{"formula": "NbNiAuZn", "sg": "P4mm", "xc": "DFT (r2SCAN)", "interband contribution to ε_2 at 3 eV": 16, "interband contribution to ε_2 at 5 eV": 9.5}
{"formula": "Mg4Au3Ge", "sg": "#123", "xc": "DFT (r2SCAN)", "interband contribution to ε_2 at 3 eV": 3.2, "interband contribution to ε_2 at 5 eV": 3.1}
{"formula": "Sr6ZnIn5", "sg": "#65", "xc": "DFT (r2SCAN)", "interband contribution to ε_2 at 3 eV": 5.0, "interband contribution to ε_2 at 5 eV": 4.5}
{"formula": "CrNi7", "sg": "#225", "xc": "DFT (r2SCAN)", "interband contribution to ε_2 at 3 eV": 13, "interband contribution to ε_2 at 5 eV": 5.5}
{"formula": "YSn3", "sg": "#139", "xc": "DFT (r2SCAN)", "interband contribution to ε_2 at 3 eV": 12, "interband contribution to ε_2 at 5 eV": 5.0}
{"formula": "Sc3AgN", "sg": "#140", "xc": "DFT (r2SCAN)", "interband contribution to ε_2 at 0.5 eV": 18, "interband contribution to ε_2 at 0.75 eV": 11, "interband contribution to ε_2 at 1 eV": 17, "interband contribution to ε_2 at 1.25 eV": 14, "interband contribution to ε_2 at 1.5 eV": 14, "interband contribution to ε_2 at 2 eV": 13}
{"formula": "La4CoZn", "sg": "#216", "xc": "DFT (r2SCAN)", "interband contribution to ε_2 at 3 eV": 12, "interband contribution to ε_2 at 5 eV": 4.7}
{"formula": "MoMnB2", "sg": "#38", "xc": "DFT (r2SCAN)", "interband contribution to ε_2 at 3 eV": 14, "interband contribution to ε_2 at 5 eV": 12}
{"formula": "Ta4RhPt3", "sg": "C2/m", "xc": "DFT (r2SCAN)", "interband contribution to ε_2 at 0.5 eV": 19, "interband contribution to ε_2 at 0.75 eV": 15, "interband contribution to ε_2 at 1 eV": 20, "interband contribution to ε_2 at 1.25 eV": 26, "interband contribution to ε_2 at 1.5 eV": 27, "interband contribution to ε_2 at 2 eV": 33}
{"formula": "Lu3Tl5", "sg": "Cmcm", "xc": "DFT (r2SCAN)", "interband contribution to ε_2 at 3 eV": 13, "interband contribution to ε_2 at 5 eV": 6.6}
{"formula": "Mn3Co3Si2", "sg": "R3m", "xc": "DFT (r2SCAN)", "interband contribution to ε_2 at 0.5 eV": 30, "interband contribution to ε_2 at 0.75 eV": 28, "interband contribution to ε_2 at 1 eV": 20, "interband contribution to ε_2 at 1.25 eV": 18, "interband contribution to ε_2 at 1.5 eV": 19, "interband contribution to ε_2 at 2 eV": 19}
{"formula": "SrAg2InS4", "sg": "I-42m", "xc": "DFT (r2SCAN)", "interband contribution to ε_2 at 0.5 eV": 0.36, "interband contribution to ε_2 at 0.75 eV": 1.6, "interband contribution to ε_2 at 1 eV": 1.2, "interband contribution to ε_2 at 1.25 eV": 0.58, "interband contribution to ε_2 at 1.5 eV": 0.97, "interband contribution to ε_2 at 2 eV": 1.0}
{"formula": "DyPdSb", "sg": "P63mc", "xc": "DFT (r2SCAN)", "interband contribution to ε_2 at 0.5 eV": 9.3, "interband contribution to ε_2 at 0.75 eV": 13, "interband contribution to ε_2 at 1 eV": 11, "interband contribution to ε_2 at 1.25 eV": 9.6, "interband contribution to ε_2 at 1.5 eV": 8.5, "interband contribution to ε_2 at 2 eV": 13}
{"formula": "RhCu5Au2", "sg": "#139", "xc": "DFT (r2SCAN)", "interband contribution to ε_2 at 3 eV": 9.7, "interband contribution to ε_2 at 5 eV": 6.3}
{"formula": "Mg4Pt5In", "sg": "#123", "xc": "DFT (r2SCAN)", "interband contribution to ε_2 at 3 eV": 11, "interband contribution to ε_2 at 5 eV": 5.7}
{"formula": "Rh4Zn", "sg": "I4/m", "xc": "DFT (r2SCAN)", "interband contribution to ε_2 at 3 eV": 15, "interband contribution to ε_2 at 5 eV": 5.5}
{"formula": "PdInSn", "sg": "#69", "xc": "DFT (r2SCAN)", "interband contribution to ε_2 at 0.5 eV": 70, "interband contribution to ε_2 at 0.75 eV": 50, "interband contribution to ε_2 at 1 eV": 37, "interband contribution to ε_2 at 1.25 eV": 31, "interband contribution to ε_2 at 1.5 eV": 32, "interband contribution to ε_2 at 2 eV": 24}
{"formula": "SrCa2YAu4", "sg": "R-3m", "xc": "DFT (r2SCAN)", "interband contribution to ε_2 at 3 eV": 8.7, "interband contribution to ε_2 at 5 eV": 5.3}
{"formula": "Ti2RhPt5", "sg": "#55", "xc": "DFT (r2SCAN)", "interband contribution to ε_2 at 0.5 eV": 24, "interband contribution to ε_2 at 0.75 eV": 40, "interband contribution to ε_2 at 1 eV": 42, "interband contribution to ε_2 at 1.25 eV": 33, "interband contribution to ε_2 at 1.5 eV": 31, "interband contribution to ε_2 at 2 eV": 42}
{"formula": "DySe", "sg": "Fm-3m", "xc": "DFT (r2SCAN)", "interband contribution to ε_2 at 0.5 eV": 4.1, "interband contribution to ε_2 at 0.75 eV": 2.1, "interband contribution to ε_2 at 1 eV": 2.0, "interband contribution to ε_2 at 1.25 eV": 1.8, "interband contribution to ε_2 at 1.5 eV": 1.7, "interband contribution to ε_2 at 2 eV": 1.4}
{"formula": "RuRh5B4", "sg": "#12", "xc": "DFT (r2SCAN)", "interband contribution to ε_2 at 0.5 eV": 93, "interband contribution to ε_2 at 0.75 eV": 45, "interband contribution to ε_2 at 1 eV": 33, "interband contribution to ε_2 at 1.25 eV": 28, "interband contribution to ε_2 at 1.5 eV": 26, "interband contribution to ε_2 at 2 eV": 18}
{"formula": "Y4Rh2Ag", "sg": "#166", "xc": "DFT (r2SCAN)", "interband contribution to ε_2 at 3 eV": 10, "interband contribution to ε_2 at 5 eV": 8.4}
{"formula": "NbV2Al", "sg": "#123", "xc": "DFT (r2SCAN)", "interband contribution to ε_2 at 3 eV": 22, "interband contribution to ε_2 at 5 eV": 9.9}
{"formula": "NdGa6", "sg": "#125", "xc": "DFT (r2SCAN)", "interband contribution to ε_2 at 0.5 eV": 28, "interband contribution to ε_2 at 0.75 eV": 33, "interband contribution to ε_2 at 1 eV": 40, "interband contribution to ε_2 at 1.25 eV": 48, "interband contribution to ε_2 at 1.5 eV": 42, "interband contribution to ε_2 at 2 eV": 36}